Computed values

Compound & Theory & Shortest distance across [Å] \\
\hline
Ta$_{6}$S(001) (C2/c)/CoSb$_{3}$(110) (Im$\bar{3}$) & r2SCAN+rVV10 & 2.42 \\